First-principles data

Q: What does r²SCAN+D3(BJ) give for TiMo2S2Se4 (P3m1)?
A: The formation energy is -1.0 eV/atom.

Q: What does DFT-PBEsol give for Pd2NiSn (P4/mmm, No. 123)?
A: The formation energy is -0.4 eV/atom.